Computed values

| Formula | Space group | System | Theory | Remark | ω$_{max}$(Γ) [1/cm] |
|---|---|---|---|---|---|
| CaLaPd2Sb2 | P-3m1 | on the lattice of BaLaPd2Sb2 | PBEsol | without LO-TO splitting | 188 |